First-principles data

| crystal | symmetry | functional | incompressibility [GPa] |
|---|---|---|---|
| trigonal Ta4MoFe | P-3m1, No. 164 | DFT (r2SCAN) | 194 |
| Hf3GeC | Cmcm | DFT (r2SCAN) | 168 |
| Ca5ZnO6 | C2/m | DFT (r2SCAN) | 124 |
| Zr2TcIn | P4/mmm | DFT (r2SCAN) | 131 |
| triclinic Fe17O18 | P-1, No. 2 | r²SCAN+U | 166 |
| cubic Cu2ZrIn | Fm-3m, No. 225 | DFT (r2SCAN) | 130 |
| monoclinic SrLaMgTaO6 | Pc, No. 7 | r²SCAN+rVV10 | 154 |
| orthorhombic Ga2GeO5 | Pnnm, No. 58 | DFT (r2SCAN) | 132 |